Computed values

With PBE, we obtain for AgFeMnO4 (Imma) (remark: not the ground state) a ΔEf of -1.11 eV/atom.
With PBE, we obtain for GaCu2InO4 (P2/m) a ΔEf of -1.20 eV/atom.
In the lab, AgF2 (Pbca) shows a formation enthalpy of -86 kcal/mol (298 K). With LDA, we obtain for orthorhombic silver(II) fluoride a ΔEf of -1.32 eV/atom.
Calculations on Hf3Zr2C4N (R3m) with vdW-DF (remark: doubtful: it includes the strain energy of another functional's geometry) yield a ΔEf of -1.25 eV/atom.